Calculated properties

compound; system; functional; remark; result
cyclo[C(CC)CHCHCCHCH]* + O* → cyclo[C(CC)CCHCCHCH]* + OH* on Ru(10-11); -; harmonic transition-state theory on optB88-vdW//rev-vdW-DF2; the same calculation in rev-vdW-DF2 missed its lab check on barriers; "log10(kf/s⁻¹) at 200 °C, per site at unit coverages -5.6; log10(kf/s⁻¹) at 300 °C, per site at unit coverages -2.3; log10(kf/s⁻¹) at 400 °C, per site at unit coverages 0.0; log10 of the reverse reaction rate per site in s⁻¹ at unit coverages and 300 °C 3.5"
the reaction Mo(CH2CHCH)* → Mo* + CH2CHCH* on Mo(110); -; harmonic transition-state theory on r2SCAN+rVV10//rev-vdW-DF2; the same calculation in rev-vdW-DF2 missed its lab check on barriers; "log10 k_fwd (s⁻¹) at 200 °C 8.1; log10 k_fwd (s⁻¹) at 300 °C 8.9; log10 k_fwd (s⁻¹) at 400 °C 9.4; log10 of the reverse reaction rate per site in s⁻¹ at unit coverages and 300 °C 6.6"
reaction Co(EtCp)* → Co* + (EtCp)* on Al/Co-terminated CoAl(110); -; harmonic transition-state theory on rev-vdW-DF2; "this method missed its lab check on barriers; DFT didn't follow the whole path"; "log10 k_fwd (s⁻¹) at 200 °C -1.8; log10 k_fwd (s⁻¹) at 300 °C 0.7; log10 k_fwd (s⁻¹) at 400 °C 2.4"
conversion of adsorbed Al(CH3)2Cl2 and adsorbed Rh(CO)2 into adsorbed Rh(CH3)(CO)2 and adsorbed Al(CH3)Cl2 on Al/Rh-terminated RhAl(110); -; harmonic transition-state theory on rev-vdW-DF2; "this method missed its lab check on barriers; the saddle is only one stage's, and another may be higher; DFT didn't follow the whole path; the saddle is mainly another motion than the bond's breaking"; "log10(kf/s⁻¹) at 200 °C, per site at unit coverages 2.5; log10(kf/s⁻¹) at 300 °C, per site at unit coverages 4.0; log10(kf/s⁻¹) at 400 °C, per site at unit coverages 5.0; log10 of the reverse reaction rate per site in s⁻¹ at unit coverages and 300 °C 3.0"
the reaction MoOI4* → MoI4* + O* on Si-terminated hexagonal MoSi2(10-11); -; harmonic transition-state theory on r2SCAN+rVV10//rev-vdW-DF2; "the same calculation in rev-vdW-DF2 missed its lab check on barriers; the saddle has no imaginary mode on a rigid slab; further bonds break past the saddle"; "log10 k_fwd (s⁻¹) at 200 °C 9.4; log10 k_fwd (s⁻¹) at 300 °C 10.0; log10 k_fwd (s⁻¹) at 400 °C 10.3; log10 of the reactive sticking probability at 300 °C 0.0"
elementary step AlH(CH3)2* + * → AlH(CH3)* + CH3* on Al-terminated Al3Ta(110); -; harmonic transition-state theory on rev-vdW-DF2; this method missed its lab check on barriers; "log10 k_fwd (s⁻¹) at 200 °C 8.1; log10 k_fwd (s⁻¹) at 300 °C 9.0; log10 k_fwd (s⁻¹) at 400 °C 9.6; log10 of the reverse reaction rate per site in s⁻¹ at unit coverages and 300 °C 9.9; log10 of the reactive sticking probability at 300 °C 0.0"
chain-breaking step C6* → 2 CCC* on the Al-terminated RuAl(100) slab; chain-C6: a chain of bare carbon atoms; harmonic transition-state theory on r2SCAN+rVV10//rev-vdW-DF2; the same calculation in rev-vdW-DF2 missed its lab check on barriers; "log10 k_fwd (s⁻¹) at 200 °C -4.6; log10 k_fwd (s⁻¹) at 300 °C -1.8; log10 k_fwd (s⁻¹) at 400 °C 0.2; log10 of the reverse reaction rate per site in s⁻¹ at unit coverages and 300 °C 10.6"
*Ir(PF3) → *Ir + *PF3 on Ir(111); -; harmonic transition-state theory on RPBE//rev-vdW-DF2; -; "log10 k_fwd (s⁻¹) at 200 °C 3.6; log10 k_fwd (s⁻¹) at 300 °C 5.1; log10 k_fwd (s⁻¹) at 400 °C 6.2; log10 of the reverse reaction rate per site in s⁻¹ at unit coverages and 300 °C 7.3"
reaction Ir(EtCp)(cod)* → Ir(EtCp)* + cod* on Si-terminated IrSi(011) (axes b < a < c); cod: 1,5-cyclooctadiene; harmonic transition-state theory on rev-vdW-DF2; "this method missed its lab check on barriers; the path may rise further; the barrier may be far too high, as the path may not begin at the reactant's lowest pose; only an estimate, as no saddle converged"; "log10 k_fwd (s⁻¹) at 200 °C 4.5; log10 k_fwd (s⁻¹) at 300 °C 5.8; log10 k_fwd (s⁻¹) at 400 °C 6.7; log10 of the reverse reaction rate per site in s⁻¹ at unit coverages and 300 °C -11.7; log10 of the reactive sticking probability at 300 °C -1.3"
dissociation of Al(CH3CH(CH2)CH3)2Cl* into Al(CH3CH(CH2)CH3)2* and Cl* on Al-terminated θ-CuAl2(001); -; harmonic transition-state theory on rev-vdW-DF2; this method missed its lab check on barriers; "log10 k_fwd (s⁻¹) at 200 °C 9.7; log10 k_fwd (s⁻¹) at 300 °C 10.3; log10 k_fwd (s⁻¹) at 400 °C 10.7; log10 of the reverse reaction rate per site in s⁻¹ at unit coverages and 300 °C 11.8; log10 of the reactive sticking probability at 300 °C 0.0"
reaction Ti(NH2)(Cp)* → TiCp(NH)* + H* on N/Ti-terminated TiN(100); -; harmonic transition-state theory on rev-vdW-DF2; this method missed its lab check on barriers; "log10 k_fwd (s⁻¹) at 200 °C 3.0; log10 k_fwd (s⁻¹) at 300 °C 4.7; log10 k_fwd (s⁻¹) at 400 °C 5.9; log10 of the reverse reaction rate per site in s⁻¹ at unit coverages and 300 °C 8.7"
reaction Ti(CH3NCH2)(N(CH3)2)Cl2* → Ti(N(CH3)2)Cl2* + CH3NCH2* on Al-terminated γ-TiAl(110); -; harmonic transition-state theory on rev-vdW-DF2; this method missed its lab check on barriers; "log10 k_fwd (s⁻¹) at 200 °C 7.4; log10 k_fwd (s⁻¹) at 300 °C 8.5; log10 k_fwd (s⁻¹) at 400 °C 9.3; log10 of the reverse reaction rate per site in s⁻¹ at unit coverages and 300 °C 8.3"
elementary step NH2* → NH* + H* on the Ru/Si-terminated (110) surface of RuSi in the CsCl structure type; -; harmonic transition-state theory on optB88-vdW//rev-vdW-DF2; the same calculation in rev-vdW-DF2 missed its lab check on barriers; "log10 k_fwd (s⁻¹) at 200 °C 2.9; log10 k_fwd (s⁻¹) at 300 °C 4.7; log10 k_fwd (s⁻¹) at 400 °C 6.0; log10 of the reverse reaction rate per site in s⁻¹ at unit coverages and 300 °C 3.7"
BI2* → BI* + I* on Cu(111); -; harmonic transition-state theory on rev-vdW-DF2; "this method missed its lab check on barriers; no saddle, as the path falls straight to the products"; "log10 k_fwd (s⁻¹) at 200 °C 12.1; log10 k_fwd (s⁻¹) at 300 °C 12.1; log10 k_fwd (s⁻¹) at 400 °C 12.1; log10 of the reverse reaction rate per site in s⁻¹ at unit coverages and 300 °C 6.8"
the reaction CH3C(CH)O* → CH2C(CH)O* + H* on Si-terminated NiSi2(111); -; harmonic transition-state theory on optB88-vdW//rev-vdW-DF2; the same calculation in rev-vdW-DF2 missed its lab check on barriers; "log10 k_fwd (s⁻¹) at 200 °C 1.3; log10 k_fwd (s⁻¹) at 300 °C 3.2; log10 k_fwd (s⁻¹) at 400 °C 4.5; log10 of the reverse reaction rate per site in s⁻¹ at unit coverages and 300 °C 9.3"
surface step HCl* + O* → OH* + Cl* over Ni/Si-terminated NiSi(111); -; harmonic transition-state theory on optB88-vdW//rev-vdW-DF2; the same calculation in rev-vdW-DF2 missed its lab check on barriers; "log10(kf/s⁻¹) at 200 °C, per site at unit coverages 11.4; log10(kf/s⁻¹) at 300 °C, per site at unit coverages 11.4; log10(kf/s⁻¹) at 400 °C, per site at unit coverages 11.4; log10 of the reverse reaction rate per site in s⁻¹ at unit coverages and 300 °C 0.5"
reaction Mo((CH3)3CN)(N(CH3)2)* → Mo(N(CH3)2)* + (CH3)3CN* on Si-terminated Mo5Si3(110); -; harmonic transition-state theory on r2SCAN+rVV10//rev-vdW-DF2; "the same calculation in rev-vdW-DF2 missed its lab check on barriers; a ligand is bound by another atom than usual; no saddle was found on the path"; "log10 k_fwd (s⁻¹) at 200 °C 9.7; log10 k_fwd (s⁻¹) at 300 °C 10.8; log10 k_fwd (s⁻¹) at 400 °C 11.5"
elementary step CH2CH* + * → CH2C* + H* on Al3Ti(110) with Al termination; -; harmonic transition-state theory on r2SCAN+rVV10//rev-vdW-DF2; the same calculation in rev-vdW-DF2 missed its lab check on barriers; "log10 k_fwd (s⁻¹) at 200 °C 9.3; log10 k_fwd (s⁻¹) at 300 °C 10.0; log10 k_fwd (s⁻¹) at 400 °C 10.5; log10 of the reverse reaction rate per site in s⁻¹ at unit coverages and 300 °C 9.8"
the reaction NbCl5* + SiCl3* → NbCl4* + SiCl4* on Si-terminated NbSi2(10-12); -; harmonic transition-state theory on optB88-vdW//rev-vdW-DF2; "the same calculation in rev-vdW-DF2 missed its lab check on barriers; the surface itself rearranges; a much lower path may exist; further bonds break past the saddle"; "log10(kf/s⁻¹) at 200 °C, per site at unit coverages 0.1; log10(kf/s⁻¹) at 300 °C, per site at unit coverages 2.4; log10(kf/s⁻¹) at 400 °C, per site at unit coverages 3.9; log10 of the reverse reaction rate per site in s⁻¹ at unit coverages and 300 °C 5.6"
SiH4* → SiH3* + H* on Rh(111) precovered with 9.9 Si/nm²; slab area 1.01 × 10⁻¹⁴ cm² per cell; harmonic transition-state theory on RPBE//rev-vdW-DF2; the reactant is unbound in this method, so this means little; "log10 k_fwd (s⁻¹) at 200 °C 8.4; log10 k_fwd (s⁻¹) at 300 °C 8.9; log10 k_fwd (s⁻¹) at 400 °C 9.3"
CH2NC(CH3)NC* + O* -> CHNC(CH3)NC* + OH* on Ni (111); -; harmonic transition-state theory on optB88-vdW//rev-vdW-DF2; the same calculation in rev-vdW-DF2 missed its lab check on barriers; "log10(kf/s⁻¹) at 200 °C, per site at unit coverages 0.8; log10(kf/s⁻¹) at 300 °C, per site at unit coverages 3.0; log10(kf/s⁻¹) at 400 °C, per site at unit coverages 4.5; log10 of the reverse reaction rate per site in s⁻¹ at unit coverages and 300 °C 3.7"
CH3_ad → CH2_ad + H_ad on the (010) facet of ScSi terminated by both Sc and Si (axis lengths c < a < b); -; harmonic transition-state theory on rev-vdW-DF2; "this method missed its lab check on barriers; the program warned about an electronic state"; "log10 k_fwd (s⁻¹) at 200 °C -2.8; log10 k_fwd (s⁻¹) at 300 °C -0.1; log10 k_fwd (s⁻¹) at 400 °C 1.8; log10 of the reverse reaction rate per site in s⁻¹ at unit coverages and 300 °C 4.5"
reaction W((CH3)3CN)2(CH3NCH2)(N(CH3)2)* → W((CH3)3CN)2(N(CH3)2)* + CH3NCH2* on W(110); -; harmonic transition-state theory on r2SCAN+rVV10//rev-vdW-DF2; "the same calculation in rev-vdW-DF2 missed its lab check on barriers; the barrier may be too low, as DFT didn't follow the whole path; an earlier saddle may be higher"; "log10 k_fwd (s⁻¹) at 200 °C 9.5; log10 k_fwd (s⁻¹) at 300 °C 10.2; log10 k_fwd (s⁻¹) at 400 °C 10.7; log10 of the reverse reaction rate per site in s⁻¹ at unit coverages and 300 °C 0.9"
the reaction MoOBr* → MoBr* + O* on Si-terminated Mo3Si(110); -; harmonic transition-state theory on r2SCAN+rVV10//rev-vdW-DF2; the same calculation in rev-vdW-DF2 missed its lab check on barriers; "log10 k_fwd (s⁻¹) at 200 °C 2.6; log10 k_fwd (s⁻¹) at 300 °C 4.5; log10 k_fwd (s⁻¹) at 400 °C 5.8; log10 of the reverse reaction rate per site in s⁻¹ at unit coverages and 300 °C 8.0"
reaction W(N(CH3)2)2* + H* → W(N(CH3)2)* + HN(CH3)2* on Si-terminated tetragonal WSi2(112); -; harmonic transition-state theory on r2SCAN+rVV10//rev-vdW-DF2; "the same calculation in rev-vdW-DF2 missed its lab check on barriers; only an estimate, as no saddle converged"; "log10(kf/s⁻¹) at 200 °C, per site at unit coverages -2.2; log10(kf/s⁻¹) at 300 °C, per site at unit coverages 0.8; log10(kf/s⁻¹) at 400 °C, per site at unit coverages 2.9; log10 of the reverse reaction rate per site in s⁻¹ at unit coverages and 300 °C 3.8"
the reaction CH3CH(CH)NC(CH3)N* → CH3CH(C)NC(CH3)N* + H* on Co(0001); -; harmonic transition-state theory on optB88-vdW//rev-vdW-DF2; the same calculation in rev-vdW-DF2 missed its lab check on barriers; "log10 k_fwd (s⁻¹) at 200 °C 8.3; log10 k_fwd (s⁻¹) at 300 °C 9.2; log10 k_fwd (s⁻¹) at 400 °C 9.8; log10 of the reverse reaction rate per site in s⁻¹ at unit coverages and 300 °C 6.4"
reaction Ta(CH3)* → Ta* + CH3* on N-terminated ε-TaN(10-11); -; harmonic transition-state theory on RPBE//rev-vdW-DF2; -; "log10 k_fwd (s⁻¹) at 200 °C -1.0; log10 k_fwd (s⁻¹) at 300 °C 1.2; log10 k_fwd (s⁻¹) at 400 °C 2.7; log10 of the reverse reaction rate per site in s⁻¹ at unit coverages and 300 °C 7.6"
Al(CH3CH(CH2)CH3)2Br(ad) → Al(CH3CH(CH2)CH3)Br(ad) + CH3CH(CH2)CH3(ad) on Al3Sc(111) (Al/Sc-terminated); -; harmonic transition-state theory on optB88-vdW//rev-vdW-DF2; the same calculation in rev-vdW-DF2 missed its lab check on barriers; "log10 k_fwd (s⁻¹) at 200 °C 5.5; log10 k_fwd (s⁻¹) at 300 °C 6.7; log10 k_fwd (s⁻¹) at 400 °C 7.6; log10 of the reverse reaction rate per site in s⁻¹ at unit coverages and 300 °C 6.6; log10 of the reactive sticking probability at 300 °C 0.0"
reaction CoCp(CO)2* + H* → Co(CO)2* + CpH* on Co/Si-terminated CoSi(100); -; harmonic transition-state theory on optB88-vdW//rev-vdW-DF2; "the same calculation in rev-vdW-DF2 missed its lab check on barriers; only an estimate, as no saddle converged"; "log10(kf/s⁻¹) at 200 °C, per site at unit coverages 2.2; log10(kf/s⁻¹) at 300 °C, per site at unit coverages 4.4; log10(kf/s⁻¹) at 400 °C, per site at unit coverages 6.0; log10 of the reverse reaction rate per site in s⁻¹ at unit coverages and 300 °C 0.9"
reaction Mo(CH3NCH2)(N(CH3)2)* → Mo(N(CH3)2)* + CH3NCH2* on Mo/N-terminated β-Mo2N(001); -; harmonic transition-state theory on optB88-vdW//rev-vdW-DF2; "the same calculation in rev-vdW-DF2 missed its lab check on barriers; the saddle has no imaginary mode on a rigid slab"; "log10 k_fwd (s⁻¹) at 200 °C -0.3; log10 k_fwd (s⁻¹) at 300 °C 2.1; log10 k_fwd (s⁻¹) at 400 °C 3.8; log10 of the reverse reaction rate per site in s⁻¹ at unit coverages and 300 °C 7.0"
the reaction TaH3(cyclo[CCHCHCHCH])(Cp)* → TaH3(Cp)* + cyclo[CCHCHCHCH]* on Si-terminated TaSi2(10-12); -; harmonic transition-state theory on RPBE//rev-vdW-DF2; the barrier may be too low, as DFT didn't follow the whole path; "log10 k_fwd (s⁻¹) at 200 °C 7.4; log10 k_fwd (s⁻¹) at 300 °C 8.4; log10 k_fwd (s⁻¹) at 400 °C 9.2"